SnPtS2Se2 (space group P3m1), Sb substituting for S (site 2 of 2), 1 in 8 by HSEsol (remark: doubtful) -> total spin moment per cell 0.500 μB, max. atomic spin moment m$_s$ 0.056 μB
TiSiC2 (space group P3m1), Bi substituting for Si (site 1 of 3), 11.1% Bi by revPBE -> total spin moment per cell 0.997 μB, max. atomic spin moment m$_s$ 0.117 μB
alpha-quartz germania, V$_\text{Ge}^{0}$, 27 atoms per supercell by PBE -> total spin moment per cell 4 μB
SiC7 (space group P-42m), neutral H interstitial, under +0.8% of biaxial strain in the (001) plane, 32-atom cell by mBJ -> total spin moment per cell 1 μB, max. atomic spin moment m$_s$ 0.399 μB
Ca$_4$Te$_3$Se (space group Pm$\bar{3}$m), Y$_\text{Ca}$ (next to 2 Se and 4 Te), 1 of 16 replaced by PBEsol (remark: doubtful) -> total spin moment per cell 0.206 μB, max. atomic spin moment m$_s$ 0.023 μB
A-type Y2O3 (space group P-3m1), N substituting for O (6-fold site), under +1% of biaxial strain in the (0001) plane, 1 in 18 by PBE -> total spin moment per cell 1.004 μB, max. atomic spin moment m$_s$ 0.509 μB
HfO2 (space group P42/nmc), Ta substituting for Hf, 1 in 8 by r²SCAN -> total spin moment per cell 1 μB, max. atomic spin moment m$_s$ 0.721 μB
PbSiCTe, V$_\text{Pb}^{0}$ in a sheet, 36 atoms per supercell by PBEsol (remark: doubtful) -> total spin moment per cell 0.500 μB, max. atomic spin moment m$_s$ 0.065 μB